{"formula": "arsenopyrite-type FeAsTe", "xc": "GGA-PBEsol", "lowest zone-center optical phonon frequency (negative if imaginary) [cm-1]": 98.88}
{"formula": "Al2 As1 In2 P3", "sg": "P-4m2, tetragonal", "case": "+1.5% strain applied along the [110] axis", "xc": "r²SCAN", "lowest zone-center optical phonon frequency (negative if imaginary) [cm-1]": 54.10}
{"formula": "Hf1 Mo1 P3 Ta1", "sg": "R3, rhombohedral", "xc": "PET-OMAD-S (machine-learned potential)", "lowest zone-center optical phonon frequency (negative if imaginary) [cm-1]": 139.2}
{"formula": "SnGe6Si", "sg": "I-4", "xc": "GGA-PBEsol", "lowest zone-center optical phonon frequency (negative if imaginary) [cm-1]": 67.13}
{"formula": "C1 Ge3 Pb1 Si3", "sg": "Amm2, orthorhombic", "xc": "r²SCAN", "lowest zone-center optical phonon frequency (negative if imaginary) [cm-1]": 52.07}
{"formula": "AgLiSn2Br6", "sg": "R3", "xc": "r2SCAN+D3(BJ)-ATM", "lowest zone-center optical phonon frequency (negative if imaginary) [cm-1]": 35.73, "direction-averaged optical dielectric constant": 4.550, "directionally averaged long-wavelength refractive index": 2.133, "birefringence (ne − no)": -0.035}
{"formula": "Al3 As1 Ga1 Sb3", "sg": "Pmm2, orthorhombic", "xc": "HSE", "lowest zone-center optical phonon frequency (negative if imaginary) [cm-1]": 65.11}
{"formula": "Pb3ZnSn2Te6", "sg": "Amm2", "xc": "PET-OMAD-S (machine-learned potential)", "lowest zone-center optical phonon frequency (negative if imaginary) [cm-1]": -79.33}
{"formula": "ordered Mg0.5Zn0.5Se", "sg": "I-42d, tetragonal", "xc": "GGA-PBEsol", "lowest zone-center optical phonon frequency (negative if imaginary) [cm-1]": 69.15, "direction-averaged optical dielectric constant": 5.863, "directionally averaged long-wavelength refractive index": 2.421}
{"formula": "AgAuBr2Cl2", "sg": "P-1", "case": "-4.5% biaxial strain in the (001) plane, other dimensions held", "xc": "rVV10", "lowest zone-center optical phonon frequency (negative if imaginary) [cm-1]": 30.13}
{"formula": "L21 TiCu2Al", "case": "+3% strain applied along the [110] axis", "xc": "HISS", "lowest zone-center optical phonon frequency (negative if imaginary) [cm-1]": 138.6}
{"formula": "Hg2Zn2Se3Te", "sg": "R3m", "xc": "PET-OMAD-S (machine-learned potential)", "lowest zone-center optical phonon frequency (negative if imaginary) [cm-1]": 18.96}
{"formula": "Sn7Ge4Si", "sg": "P3m1", "xc": "MACE-MPA-0 (machine-learned potential)", "lowest zone-center optical phonon frequency (negative if imaginary) [cm-1]": 19.89}
{"formula": "CdGe4Te5", "sg": "I4/mmm", "case": "on the lattice of CdSn4Te5", "xc": "PET-OMat-S (machine-learned potential)", "lowest zone-center optical phonon frequency (negative if imaginary) [cm-1]": -113.9}
{"formula": "Ba2 Sc1 Sr1", "sg": "P4mm, tetragonal", "xc": "PET-MAD-S 1.6 (machine-learned potential)", "lowest zone-center optical phonon frequency (negative if imaginary) [cm-1]": 46.12}
{"formula": "PtAlO4", "sg": "Cmmm", "xc": "SevenNet-l3i5 (machine-learned potential)", "lowest zone-center optical phonon frequency (negative if imaginary) [cm-1]": 118.4}